First-principles data

At the DFT (r2SCAN) level, B trapped at a vacancy of Ta in trigonal Ta2C (tantalum hemicarbide) [P-3m1, trigonal] (remark: not checked against measurements) shows a log₁₀ cv for 50% B trapping at 100 °C (cv in vacancies per host atom) of -20.2, a log₁₀ cv for 50% B trapping at 400 °C (cv in vacancies per host atom) of -11.6 and a log₁₀ cv for 50% B trapping at 800 °C (cv in vacancies per host atom) of -7.7.

According to RPBE on rescaled r2SCAN geometries, B trapped at a vacancy in Nb [Im-3m] (remark: not checked against measurements) has a log₁₀ cv for 50% B trapping at 100 °C (cv in vacancies per host atom) of -18.7, a log₁₀ cv for 50% B trapping at 400 °C (cv in vacancies per host atom) of -11.2 and a log₁₀ cv for 50% B trapping at 800 °C (cv in vacancies per host atom) of -7.8.

According to PBEsol on rescaled r2SCAN geometries, B trapped at a vacancy of Al in NbAl3 [I4/mmm] (the lowest of the inequivalent Al sites) (remark: not checked against measurements) has a log₁₀ cv for 50% B trapping at 100 °C (cv in vacancies per host atom) of -29.9, a log₁₀ cv for 50% B trapping at 400 °C (cv in vacancies per host atom) of -17.3 and a log₁₀ cv for 50% B trapping at 800 °C (cv in vacancies per host atom) of -11.5.